Q: What does GGA-PBEsol give for monoclinic AgPd<sub>3</sub>Au<sub>2</sub>Sn<sub>8</sub> (Pm, monoclinic)?
A: The E<sub>form</sub> is -0.32 eV/atom.

Q: What does SevenNet-0 (machine-learned potential) give for trigonal KAsSeO<sub>6</sub> (P312, trigonal)?
A: The E<sub>form</sub> is -1.14 eV/atom.

Task: estimate the HSE06 result for CaPdGa2Ge (I4mm) (remark: doubtful: it includes the strain energy of another functional's geometry).
Answer: E<sub>form</sub> -0.67 eV/atom

Q: What does HSE06 give for hexagonal In<sub>7</sub>Ag (P-6m2, hexagonal)?
A: The E<sub>form</sub> is 0.03 eV/atom.